Mg3CuGa3Ge2 [P-62m] / r²SCAN / interband ε2 at 0.5 eV 23 / interband ε2 at 0.75 eV 20 / interband ε2 at 1 eV 39 / interband ε2 at 1.25 eV 39 / interband ε2 at 1.5 eV 32 / interband ε2 at 2 eV 45
Y4SbTe7 [P-4m2] / r2SCAN+rVV10 / interband ε2 at 3 eV 12 / interband ε2 at 5 eV 12
BaSrSn2Bi [Imm2] / r2SCAN+rVV10 / interband ε2 at 0.5 eV 8.3 / interband ε2 at 0.75 eV 10 / interband ε2 at 1 eV 13 / interband ε2 at 1.25 eV 15 / interband ε2 at 1.5 eV 14 / interband ε2 at 2 eV 13
NbVP [P-62m] / r²SCAN / interband ε2 at 0.5 eV 89 / interband ε2 at 0.75 eV 61 / interband ε2 at 1 eV 42 / interband ε2 at 1.25 eV 35 / interband ε2 at 1.5 eV 44 / interband ε2 at 2 eV 34
InGa2Bi2 [P4/mbm] / r2SCAN+rVV10 / interband ε2 at 0.5 eV 190 / interband ε2 at 0.75 eV 149 / interband ε2 at 1 eV 88 / interband ε2 at 1.25 eV 75 / interband ε2 at 1.5 eV 54 / interband ε2 at 2 eV 35
ScMgRh4Al2 [P4/mmm] / r²SCAN / interband ε2 at 3 eV 13 / interband ε2 at 5 eV 9.7
Cu11Ga3 [Amm2] / r²SCAN / interband ε2 at 3 eV 7.5 / interband ε2 at 5 eV 7.2
MoCr3N [Pm-3m] / r²SCAN / interband ε2 at 0.5 eV 119 / interband ε2 at 0.75 eV 67 / interband ε2 at 1 eV 66 / interband ε2 at 1.25 eV 53 / interband ε2 at 1.5 eV 42 / interband ε2 at 2 eV 28
BaPdCuSn2 [P4/nmm] / r²SCAN / interband ε2 at 0.5 eV 47 / interband ε2 at 0.75 eV 37 / interband ε2 at 1 eV 30 / interband ε2 at 1.25 eV 21 / interband ε2 at 1.5 eV 18 / interband ε2 at 2 eV 11
PdCu4Ge [C2/m] / r²SCAN / interband ε2 at 3 eV 9.5 / interband ε2 at 5 eV 7.0
YRuAl3 [Pm-3m] / r²SCAN / interband ε2 at 0.5 eV 26 / interband ε2 at 0.75 eV 14 / interband ε2 at 1 eV 7.5 / interband ε2 at 1.25 eV 13 / interband ε2 at 1.5 eV 20 / interband ε2 at 2 eV 18
CaY3In4 [R-3m] / r²SCAN / interband ε2 at 3 eV 10 / interband ε2 at 5 eV 5.8
Hf2RhZn [P4/mmm] / r²SCAN / interband ε2 at 3 eV 13 / interband ε2 at 5 eV 10
Y2Pd3ZnAl4 [P-4m2] / r²SCAN / interband ε2 at 3 eV 6.2 / interband ε2 at 5 eV 7.3
Nb4Zn [C2/m] / r²SCAN / interband ε2 at 3 eV 19 / interband ε2 at 5 eV 14
Ti2SnS4 [C2/m] / r²SCAN / interband ε2 at 0.5 eV 24 / interband ε2 at 0.75 eV 14 / interband ε2 at 1 eV 12 / interband ε2 at 1.25 eV 9.1 / interband ε2 at 1.5 eV 10 / interband ε2 at 2 eV 10
CaPt2Sn2 [P21/m] / r²SCAN / interband ε2 at 0.5 eV 60 / interband ε2 at 0.75 eV 54 / interband ε2 at 1 eV 38 / interband ε2 at 1.25 eV 33 / interband ε2 at 1.5 eV 28 / interband ε2 at 2 eV 15
Y3PdCu3 [Imm2] / r²SCAN / interband ε2 at 0.5 eV 75 / interband ε2 at 0.75 eV 54 / interband ε2 at 1 eV 46 / interband ε2 at 1.25 eV 34 / interband ε2 at 1.5 eV 21 / interband ε2 at 2 eV 9.5
CeRu4B4 [I4_1/acd] / r²SCAN / interband ε2 at 3 eV 19 / interband ε2 at 5 eV 8.3
Y5Te [P4/mmm] / r²SCAN / interband ε2 at 0.5 eV 45 / interband ε2 at 0.75 eV 40 / interband ε2 at 1 eV 35 / interband ε2 at 1.25 eV 23 / interband ε2 at 1.5 eV 20 / interband ε2 at 2 eV 14
ScRhInAl4 [P4/mmm] / r²SCAN / interband ε2 at 0.5 eV 25 / interband ε2 at 0.75 eV 20 / interband ε2 at 1 eV 17 / interband ε2 at 1.25 eV 17 / interband ε2 at 1.5 eV 18 / interband ε2 at 2 eV 19
Ti3Rh2Pd3 [P-62m] / r²SCAN / interband ε2 at 3 eV 24 / interband ε2 at 5 eV 10
YNiAl [Pnma] / r²SCAN / interband ε2 at 3 eV 11 / interband ε2 at 5 eV 6.4
La2Mg3Ru2 [C2/m] / r²SCAN / interband ε2 at 3 eV 15 / interband ε2 at 5 eV 5.2
Y2Au3InAl4 [P-4m2] / r²SCAN / interband ε2 at 3 eV 14 / interband ε2 at 5 eV 6.3
Y5GeS4 [I4/m] / r²SCAN / interband ε2 at 3 eV 5.6 / interband ε2 at 5 eV 4.7
Sc2Pt3Si2 [Pbam] / r²SCAN / interband ε2 at 3 eV 14 / interband ε2 at 5 eV 11
Ca4Pt2AgAu [R-3m] / r²SCAN / interband ε2 at 0.5 eV 20 / interband ε2 at 0.75 eV 9.6 / interband ε2 at 1 eV 12 / interband ε2 at 1.25 eV 19 / interband ε2 at 1.5 eV 19 / interband ε2 at 2 eV 13
V3Mn2Fe [P4/mmm] / r²SCAN / interband ε2 at 0.5 eV 36 / interband ε2 at 0.75 eV 34 / interband ε2 at 1 eV 36 / interband ε2 at 1.25 eV 22 / interband ε2 at 1.5 eV 18 / interband ε2 at 2 eV 20
Ba4Cu3Ag [Pmm2] / r²SCAN / interband ε2 at 3 eV 6.2 / interband ε2 at 5 eV 2.2
Fe3Pd4Cu [P4/mmm] / r²SCAN / interband ε2 at 3 eV 13 / interband ε2 at 5 eV 5.7
1T-HfTe2 [P-3m1] / r2SCAN+rVV10 / interband ε2 at 0.5 eV 0.03 / interband ε2 at 0.75 eV 0.07 / interband ε2 at 1 eV 7.0 / interband ε2 at 1.25 eV 16 / interband ε2 at 1.5 eV 25 / interband ε2 at 2 eV 13